| Crystal | Symmetry | System | Method | Work function [eV] |
|---|---|---|---|---|
| rhombohedral Ca2Cu3Zn8Al6 | R-3m | (10-11) face | GGA-PBEsol | 4.0 |
| hexagonal LiHf2Ta3P6 | P63/mcm | (10-12) face | r²SCAN | 4.1 |
| ZrTe3 | P21/m | (001) surface | r2SCAN+rVV10 | 5.0 |
| orthorhombic MnCoGe | Pnma | (201) face | r²SCAN | 4.4 |
| monoclinic MnFeGe2 | P21 | (102) face | r²SCAN | 4.3 |
| MoPt2-type WPt2 | - | (031) face | r²SCAN | 5.3 |
| monoclinic Zr5Mo | C2/m | (010) face | r²SCAN | 4.0 |
| cubic Ta7Sb | F4132 | (111) face | r²SCAN | 3.9 |
| tetragonal LiMg4HgSi | P4/mmm | (101) face | r²SCAN | 3.2 |
| trigonal NbMo2Tc3 | P-3m1 | (11-20) face | r2SCAN+rVV10 | 4.6 |
| orthorhombic TaOsAs | Pnma | (101) face | r2SCAN+rVV10 | 4.3 |
| AgAuZn2 | Fm-3m | (331) surface | r²SCAN | 4.5 |